Computed values

Within r2SCAN+rVV10, Janus monolayer SiGeS₂ of SnS type with Si–S in the top sublayer and Ge–S in the bottom sublayer (with the ferroelectric distortion removed, ferroelectric-phase lattice kept) (remark: not checked against measurements; the gap closes away from the polar form, so it's sensitive to the k-mesh) is found to have an energy difference ΔE relative to the polar phase of 1240.40 meV per 4-atom cell.
Within DFT-LDA, Janus monolayer PbGeSe₂ of SnS type with Ge–Se in the top sublayer and Pb–Se in the bottom sublayer (in a form that is relaxed from a start with the two planes slid opposite ways, and the metals close together between the chalcogens, on the polar form's lattice) (remark: not checked against measurements) is found to have an energy difference ΔE relative to the polar phase of 290.36 meV per 4-atom cell.
Within r2SCAN+rVV10, an SnS-type monolayer of GeSe (at +2% biaxial strain, in a form that is relaxed from a start with the two planes slid opposite ways, and the metals close together between the chalcogens, on the polar form's lattice) (remark: not checked against measurements) is found to have an energy difference ΔE relative to the polar phase of -52.97 meV per 4-atom cell.